Computed values

* (100)-oriented Pd₅Zn₂Si surface [No. 55], 5.4 Å thin film: PBEsol electronic DOS in a window of about ±0.2 eV centered on the Fermi energy 0.416 states/eV per atom
* PtNi₃Si₅ [No. 156], neutral vacancy on the Ni sublattice (next to 1 Pt and 7 Si), supercell of 36 atoms: r2SCAN electronic DOS in a window of about ±0.4 eV centered on the Fermi energy 0.293 states/eV per atom
* BaSI [No. 12]: HSE06 (remark: doubtful) conduction-band effective mass 0.72 m₀
* (001)-oriented CsTlF₂ surface [No. 12], 10.8 Å thin film: HSE12s conduction band minimum below the vacuum level 1.65 eV